With r2SCAN, we obtain for BiO2 (space group I41/amd) a plasma frequency of 3.09 eV, a rms Fermi velocity of 5.36 ×10⁵ m/s, a resistivity times mean free path of 29.2 ×10⁻¹⁶ Ω m², a lowest plasma frequency of 2.18 eV, a highest plasma frequency of 3.45 eV and a resistivity times mean free path along best axis of 26.5 ×10⁻¹⁶ Ω m².

With r2SCAN, we obtain for Nb4Ru5In (space group P4/mmm) a plasma frequency of 3.63 eV, a rms Fermi velocity of 2.94 ×10⁵ m/s, a resistivity times mean free path of 12.3 ×10⁻¹⁶ Ω m², a lowest plasma frequency of 1.31 eV, a highest plasma frequency of 4.35 eV and a resistivity times mean free path along best axis of 8.69 ×10⁻¹⁶ Ω m².

With r2SCAN, we obtain for Ag4AuSb (space group Pm) a plasma frequency of 5.87 eV, a rms Fermi velocity of 9.74 ×10⁵ m/s, a resistivity times mean free path of 14.7 ×10⁻¹⁶ Ω m², a lowest plasma frequency of 5.28 eV, a highest plasma frequency of 6.60 eV and a resistivity times mean free path along best axis of 12.0 ×10⁻¹⁶ Ω m².

Calculations on Sr3GeN (space group Pm-3m) with r2SCAN+rVV10 yield a plasma frequency of 2.31 eV, a rms Fermi velocity of 2.66 ×10⁵ m/s, a resistivity times mean free path of 28.1 ×10⁻¹⁶ Ω m² and a spin polarisation of current of -19 %.